amorphous SiO2 with 1.4 × 10¹⁴ free OH groups/cm², etch step (*O)SiF3 + HF(g) + H2O(g) → *OH + H2O(g) + SiF4(g) (HF breaking the last Si-O back bond, with H2O as the proton's relay; once the site has reacted with 2 HF), initial d(Si-F) = 1.56, 1.57, 1.58 Å and d(Si-O) = 1.59 Å at the reacting Si, 1.59 Å bond broken, cell area 1.45 nm²; HSE06-D3(BJ)//r2SCAN+rVV10 (remark: one patch of a glass that a learned potential made; one site of one small amorphous model; the saddle covers only a later part of the step; the surface is metastable, as it has a lower form); calculated gap of the thin slab with its surface states (at the transition state): 6.93 eV
H-terminated Si(110), reaction SnCl2(g) + H* → SnHCl2* (insertion in a surface bond) at a surface Si atom, 1.25 nm² surface cell; HSE06-D3(BJ)//r2SCAN+rVV10 (remark: its k-points omit Γ, so the gap may be too wide); calculated gap of the thin slab with its surface states (before the step): 2.51 eV; highest occupied level of the slab (before the step, relative to vacuum): -5.53 eV; lowest unoccupied level of the slab (before the step, relative to vacuum): -3.03 eV; calculated gap of the thin slab with its surface states (at the transition state): 1.91 eV; calculated gap of the thin slab with its surface states (with the products adsorbed): 2.49 eV